First-principles data

compound  system  method  remark  result
Si(100)(2×1) with two H atoms per dimer (one on each Si)  etch step (*Si)2(*SiH)SnH + HCl(g) → (*Si)2SnHCl + *SiH2 (HCl breaking the Sn-Si dimer bond; Sn in place of the reacting Si atom), simulation cell of 1.18 nm²  transition-state theory on rev-vdW-DF2//r2SCAN+rVV10  r2SCAN+rVV10 missed its lab check on barriers  decadic logarithm of the barrier-crossing frequency per vacant site in s⁻¹ from the gas at 1 Torr and 25 °C -11.9; decadic logarithm of the barrier-crossing frequency per vacant site in s⁻¹ from the gas at 1 Torr and 250 °C -5.4; decadic logarithm of the barrier-crossing frequency per vacant site in s⁻¹ from the gas at 1 Torr and 600 °C -1.7; log₁₀ of the surface reaction rate constant k (s⁻¹) from the adsorbed state at 25 °C -5.3
clean Si(001) 2×1  reaction Si3H8(g) → SiH(SiH3)2* + H* (dissociative adsorption; SiH(SiH3)2 goes to the Ge atom and H to the Si atom) at neighbouring atoms of two dimers in one row (bare Si and bare Ge), A = 2.36 nm² per surface cell  transition-state theory on RPBE//r2SCAN+rVV10  r2SCAN+rVV10 missed its lab check on barriers; a state with two lone dangling bonds may have a lower, spin-polarized form  log10 of the number of barrier crossings per second per free site from the gas at 1 Torr, 400 °C -3.9; log10 of the number of barrier crossings per second per free site from the gas at 1 Torr, 600 °C -2.8; log10 of the number of barrier crossings per second per free site from the gas at 1 Torr, 800 °C -2.1; log10 of the number of barrier crossings per second per free site from the gas at 1 Torr, 1000 °C -1.6
α-cristobalite SiO2(101) with 4.9 single silanols per nm²  reaction O-MoOCl3* + H2O → O-MoOCl2(OH)* + HCl (co-reactant's ligand exchange; following O-H* + MoOCl4 → O-MoOCl3* + HCl; the grafted Mo is bonded to one O of the surface), 1.63 nm² cell  transition-state theory on HSE06-D3(BJ)//r2SCAN+rVV10  r2SCAN+rVV10 missed its lab check on barriers; the products lie above the transition state  log10 of the number of barrier crossings per second per free site from the gas at 1 Torr, 100 °C 4.8; log10 of the number of barrier crossings per second per free site from the gas at 1 Torr, 200 °C 4.0; log10 of the number of barrier crossings per second per free site from the gas at 1 Torr, 300 °C 3.5; log10 of the number of barrier crossings per second per free site from the gas at 1 Torr, 400 °C 3.2; log10 k (s⁻¹) for barrier crossing from the adsorbed state, 100 °C 5.5; log10 k (s⁻¹) for barrier crossing from the adsorbed state, 200 °C 6.8
bare β-Ga2O3(010)  ligand transfer O* + CCl4 → O-CCl3* + Cl*, which hands Cl to a top Ga atom (originally bonded to 3 O), 1.37 nm² cell  transition-state theory on rev-vdW-DF2//r2SCAN+rVV10  not checked against measurements; its electronic state is in doubt; the path was followed in a higher electronic state; the surface is metastable, as it has a lower form  common logarithm of the reaction frequency per free site in s⁻¹ at 150 °C, gas supplied at 1 Torr 4.6; common logarithm of the reaction frequency per free site in s⁻¹ at 250 °C, gas supplied at 1 Torr 4.0; common logarithm of the reaction frequency per free site in s⁻¹ at 350 °C, gas supplied at 1 Torr 3.7; log10 k (k in s⁻¹) at 150 °C, starting from the adsorbed state 8.2; log10 k (k in s⁻¹) at 250 °C, starting from the adsorbed state 9.1; log10 k (k in s⁻¹) at 350 °C, starting from the adsorbed state 9.8
bare Ge(111), with adatoms and rest atoms (2×2)  etch step NF3(g) → F (on 1 Ge) + NF2 (near the surface, with no covalent bond to it) (NF3 breaking its N-F bond), 1.66 nm² cell  transition-state theory on rev-vdW-DF2//r2SCAN+rVV10  not checked against measurements; the path was followed in a higher electronic state  common logarithm of the reaction frequency per free site in s⁻¹ at 25 °C, gas supplied at 1 Torr 2.2; common logarithm of the reaction frequency per free site in s⁻¹ at 250 °C, gas supplied at 1 Torr 2.5; common logarithm of the reaction frequency per free site in s⁻¹ at 600 °C, gas supplied at 1 Torr 2.9; log10 k (k in s⁻¹) at 25 °C, starting from the adsorbed state 10.0; log10 k (k in s⁻¹) at 250 °C, starting from the adsorbed state 11.0